- BaAuGa [No. 194], (0001) face: LDA γ_surf 0.8 J/m^2
- ScSCl [No. 59]: optB86b-vdW V/N 23 Å³ per atom
- tribarium silicate (Ba3SiO5) [No. 140], gap: HSE06, wavelength: 589, thickness: 500: r2SCAN with spin-orbit coupling, by independent particles and with the shift to HSE06's gap, at 589 nm index of refraction at λ = 589 nm with spin–orbit interaction (if hν is below the direct bandgap) 1.87, refractive-index anisotropy Δn at 589 nm (when below the direct energy gap, including spin-orbit effects) 0.010
- Hg7AuIn32Se24 [No. 1]: r2SCAN+rVV10 magnetic moment 0.0 μB/atom
- KCdGe [P21/c], (10-1) surface: r²SCAN work function Φ 2.9 eV
- Ca8Al8O19 [No. 8]: HSE06 calculated density 3.45 g/cm³, energy relative to the most stable decomposition products 53 meV atom⁻¹
- Ag2C3Se3 [P-1]: r²SCAN magnetic moment 0.0 μB/atom
- Zn3BeS4 [No. 121]: r²SCAN bulk modulus 83 GPa
- FeCo4Ga [No. 12], double counting: fixed, kelvin: 600: r2SCAN+DMFT at 600 K with a fixed double counting magnetic-ion character at the poorer band edge in DMFT, set to 0 if gapless or if a wide band determines the gap 0.00 %
- Cu2HgSiTe3Se [No. 8]: r2SCANh V/N 26 Å³ per atom
- B4 magnesium selenide: r2SCAN+rVV10 G 17 GPa, tensile modulus 45 GPa
- FeCu3Si8P12 [P1]: r²SCAN bulk modulus 103 GPa
- Co2Ir [No. 8]: r²SCAN crystal elongation from the Wulff construction 1, flatness of the Wulff construction 1.03, weighted surface energy γ̄ (Wulff shape) 2.391 J/m^2, formation energy at a particle size of 5 nm 0.254 eV atom⁻¹, degree of sphericity of the equilibrium crystal habit 0.94
- 1T-Nb2CS2: vdW-DF-cx magnetic moment 0.0 μB/atom
- Sc8FeCu2 [C2/m]: revTPSS magnetic moment 0.0 μB/atom
- LaTiGe3 [No. 194], (10-10) face: r²SCAN work function Φ 4.1 eV
- Sr2HgIn3 [No. 8]: r²SCAN bulk modulus 41 GPa
- MnNbSe5 [No. 11], (201) face: r2SCAN+rVV10 γ_surf 0.3 J/m^2
- RuAl15C8 [No. 156]: r²SCAN magnetic moment 0.0 μB/atom
- Ga31O45(BO3) [No. 1]: r2SCANh computed energy gap including spin-orbit interaction 3.93 eV, calculated density 6.57 g/cm³, energy relative to the most stable decomposition products 102 meV atom⁻¹
- NbRhSi [No. 62], (210) face: r²SCAN work function Φ 4.6 eV
- Ba2CaP2 [No. 72]: DD-r2SCANH with spin-orbit coupling minimum direct energy gap less the fundamental gap with the dielectric-dependent hybrid DD-r²SCANH 0.00 eV
- Zr4Zn2O [No. 227], (111) face: r²SCAN (remark: on the Zr side of (111), with the saddle 0.76 eV below the gas) DFT-r2SCAN reaction barrier for H2O dissociation starting from the free molecule and clean surface 0.00 eV
- MgZn3Se4 [I-42m]: HSE06 computed energy band gap 2.7 eV